Computed values

We ran BEEF-vdW on orthorhombic SnGaZnSb$_3$ (Imm2) and found that its average DOS within approximately ±0.2 eV of the Fermi level is 0.043 states/eV per atom.

When a tetragonal Sn$_4$AuNi(101) slab (P4/mmm) (14.9 Å film) is calculated with r2SCAN meta-GGA (remark: doubtful), the average DOS within approximately ±0.2 eV of the Fermi level is 0.457 states/eV per atom.

When a hexagonal CaBSi(11-20) slab (P-6m2) (10.6 Å film) is calculated with HSE06 hybrid DFT, the average DOS within approximately ±0.2 eV of the Fermi level is 0.303 states/eV per atom.

We ran r2SCAN meta-GGA on tetragonal ZnSc$_4$ (I4/mmm) and found that its average DOS within approximately ±0.2 eV of the Fermi level is 1.263 states/eV per atom.

When a film, in (100) orientation, of Sn$_2$AgRh$_2$ (about 11 Å thick (on the ordered crystal's own axes), with Ir for the outermost Rh) is calculated with HSE06 hybrid DFT, the average DOS within approximately ±0.2 eV of the Fermi level is 0.386 states/eV per atom.

When a rhombohedral VTiC(11-20) slab (R3m) (4.5 Å film) is calculated with r2SCAN meta-GGA, the average DOS within approximately ±0.2 eV of the Fermi level is 0.837 states/eV per atom.

When a hexagonal Ag$_6$LaBa$_2$(10-10) slab (P6/mmm) (14.4 Å film) is calculated with HSE12s, the average DOS within approximately ±0.2 eV of the Fermi level is 0.548 states/eV per atom.

We ran DFT (PBEsol) on a rhombohedral Al$_4$Cu(0001) slab (R-3m) (11.1 Å film) and found that its average DOS within approximately ±0.2 eV of the Fermi level is 0.367 states/eV per atom.

When the (001) surface of Ca8Mg2Rh (C2/m) (6.7 Å film) is calculated with r²SCAN+SOC, the average DOS within approximately ±0.2 eV of the Fermi level is 0.953 states/eV per atom.

We ran r2SCAN meta-GGA on trigonal ordered LaAgSi$_{0.5}$Sn$_{0.5}$ (P3m1) and found that its average DOS within approximately ±0.2 eV of the Fermi level is 0.164 states/eV per atom.

When tetragonal Cu$_3$Rh (I4/mmm) is calculated with DFT-LDA, the average DOS within approximately ±0.2 eV of the Fermi level is 0.683 states/eV per atom and the avg. Fermi velocity v$_F$ is 2.215 10⁵ m/s.

When tetragonal CuNiTe (P4/nmm) is calculated with HSE03, the average DOS within approximately ±0.2 eV of the Fermi level is 0.354 states/eV per atom.

We ran DFT-LDA on an orthorhombic RhCa$_3$(010) slab (Pnma) (9.3 Å film) and found that its average DOS within approximately ±0.2 eV of the Fermi level is 0.402 states/eV per atom.

When the (11-20) surface of Mo2GaB (P63/mmc) (7.7 Å film) is calculated with vdW-DF3-opt2, the average DOS within approximately ±0.2 eV of the Fermi level is 0.690 states/eV per atom.

We ran r²SCAN+SOC on a tetragonal ZrHfCN(100) slab (I-4m2) (6.9 Å film) (remark: doubtful) and found that its average DOS within approximately ±0.2 eV of the Fermi level is 0.265 states/eV per atom.

When a tetragonal MoTa(100) slab (P4/nmm) (6.4 Å film) is calculated with HSE06 hybrid DFT (remark: doubtful), the average DOS within approximately ±0.2 eV of the Fermi level is 0.665 states/eV per atom.

We ran DFT-LDA on monoclinic PtTaSe$_2$Te$_2$ (Pm) (remark: doubtful: the average over energy may be far from the value at the Fermi level itself, and can even change the other way) and found that its average DOS within approximately ±0.2 eV of the Fermi level is 0.566 states/eV per atom.

When a film, in (0001) orientation, of IrRu$_2$O$_6$ (about 8 Å thick ({111} on the underlying cubic axes)) is calculated with PBEsol+SOC, the average DOS within approximately ±0.2 eV of the Fermi level is 0.388 states/eV per atom.

When a tetragonal InLaMgSr(110) slab (P4mm) (13.9 Å film) is calculated with r²SCAN+SOC, the average DOS within approximately ±0.2 eV of the Fermi level is 0.840 states/eV per atom.

When tetragonal AlPd$_2$ (I4/mmm) is calculated with DFT-LDA, the average DOS within approximately ±0.2 eV of the Fermi level is 0.369 states/eV per atom and the avg. Fermi velocity v$_F$ is 7.024 10⁵ m/s.

When a monoclinic HfTe$_2$Cl$_2$(110) slab (C2/m) (10.7 Å film) is calculated with DFT (PBEsol) (remark: doubtful), the average DOS within approximately ±0.2 eV of the Fermi level is 0.304 states/eV per atom.

When a monoclinic Pt$_3$S$_2$Se$_2$Te$_2$(110) slab (C2/m) (11.0 Å film) is calculated with BEEF-vdW, the average DOS within approximately ±0.2 eV of the Fermi level is 0.446 states/eV per atom.

When a cubic GaRuCrV(110) slab (F-43m) (4.2 Å film) is calculated with DFT (PBEsol) (remark: doubtful), the average DOS within approximately ±0.2 eV of the Fermi level is 0.793 states/eV per atom, the DOS spin polarization near E$_F$ is -13.65 % and the largest on-site spin moment is 2.553 μ_B.

When the (010) surface of PuNiC2 (Amm2) (4.5 Å film) is calculated with HSE03, the average DOS within approximately ±0.2 eV of the Fermi level is 0.175 states/eV per atom, the DOS spin polarization near E$_F$ is 21.90 % and the largest on-site spin moment is 4.488 μ_B.

When an orthorhombic Sn$_3$Pd$_2$Mg$_8$(100) slab (Cmmm) (8.7 Å film) is calculated with DFT (PBEsol) (remark: doubtful), the average DOS within approximately ±0.2 eV of the Fermi level is 0.370 states/eV per atom.

We ran DFT (PBEsol) on Ta4AlSi (I422) and found that its average DOS within approximately ±0.2 eV of the Fermi level is 0.616 states/eV per atom, its VRH shear modulus G is 120.8 GPa, its E$_{VRH}$ is 303.6 GPa, its single-crystal elastic constant C11 is 326.0 GPa, its single-crystal elastic constant C12 is 171.1 GPa and its single-crystal elastic constant C13 is 128.1 GPa.

When a tetragonal Co$_3$TaTi$_2$(101) slab (P4/mmm) (8.2 Å film) is calculated with HSE06 hybrid DFT, the average DOS within approximately ±0.2 eV of the Fermi level is 0.465 states/eV per atom.

When an orthorhombic AgPd$_2$Ca$_2$(100) slab (Immm) (8.9 Å film) is calculated with HSE12s+SOC, the average DOS within approximately ±0.2 eV of the Fermi level is 0.271 states/eV per atom.

When orthorhombic ordered BaSn$_{0.5}$Ge$_{0.5}$ (Amm2) is calculated with DFT (PBEsol), the average DOS within approximately ±0.2 eV of the Fermi level is 0.387 states/eV per atom and the avg. Fermi velocity v$_F$ is 3.021 10⁵ m/s.

When tetragonal SnZn$_2$Mg$_3$ (P4/mmm) is calculated with r²SCAN+SOC, the average DOS within approximately ±0.2 eV of the Fermi level is 0.354 states/eV per atom.

When the (10-10) surface of MgYAl4 (P-3m1) (9.5 Å film) is calculated with GAM, the average DOS within approximately ±0.2 eV of the Fermi level is 0.542 states/eV per atom.

When a tetragonal Co$_2$LuGe$_2$(100) slab (I4/mmm) (7.7 Å film) is calculated with DFT-LDA, the average DOS within approximately ±0.2 eV of the Fermi level is 0.808 states/eV per atom.